First-principles data

According to rVV10, SSeZr (No. 10) has a hole mass (harmonic mean over directions) of 0.520 m_e.
According to HSE12+SOC, a (0001)-oriented surface of intermetallic Rh<sub>3</sub>Al<sub>4</sub> (No. 166) (d<sub>slab</sub> = 20.2 Å) (remark: doubtful: it includes the strain energy of another functional's geometry) has a surface energy of 1.61 J/m2.
According to HSE06, a B<sub>i</sub><sup>×</sup> center in intermetallic Fe<sub>2</sub>Pt (No. 62) (24-atom simulation cell) has a density of states within about 0.4 eV of the Fermi level of 0.325 states/eV per atom, a spin polarisation near the Fermi level of -29.38 %, a net spin moment of the cell of 52.85 μB and a largest spin moment on one atom of 3.400 μB.
According to vdW-DF3-opt2, a (110)-oriented surface of intermetallic Ta<sub>5</sub>VMo<sub>4</sub> (No. 123) (d<sub>slab</sub> = 9.0 Å) (remark: doubtful: it includes the strain energy of another functional's geometry) has a surface energy of 2.89 J/m2.
At the HSE06 level, a (100)-oriented surface of tritin tetroxide (No. 55) (d<sub>slab</sub> = 7.3 Å) shows an ionization energy of 5.78 eV.
According to BEEF-vdW, a (101)-oriented surface of intermetallic WPt<sub>5</sub>Cu<sub>4</sub> (No. 123) (d<sub>slab</sub> = 10.9 Å) (remark: doubtful: it includes the strain energy of another functional's geometry) has a surface energy of 1.87 J/m2.
At the PET-OMat-S (machine-learned potential) level, MgRhNiIn (F-43m) (remark: without LO-TO splitting) shows a highest zone-center phonon frequency of 273 cm-1.
At the r2SCAN level, a neutral Ti-on-Ta antisite (site 1 of 2) in TiTaC (R3m) (24-atom cell, from the pure elements) shows a formation energy of -0.34 eV.
According to vdW-DF3-opt1, hcp Ru (P63/mmc) has a density of states within about 0.4 eV of the Fermi level of 0.817 states/eV per atom.
At the PET-OMat-S+D3(BJ) (machine-learned potential) level, BrCl<sub>2</sub>Tl (No. 8) (remark: without LO-TO splitting) shows a highest zone-center phonon frequency of 230 cm-1.
According to HSE06, the (11-20) surface of Co3Ni2Ag (P-6m2) (5.1 Å film) (remark: doubtful: the cells may be in different spin or electronic states, so their differences needn't come from the stated change) has a net magnetic moment of 1.33 μB/atom.
According to PBEsol, a Mn<sub>Cr</sub> center in CCr<sub>2</sub>LaSi<sub>2</sub> (No. 123) (sublattice concentration 1/8) (remark: doubtful) has a lattice constant a of 3.963 Å, a lattice constant c of 5.381 Å, a mean distance from the doped site to its 2 nearest neighbours of 1.980 Å and a change in volume per atom of -0.230 %.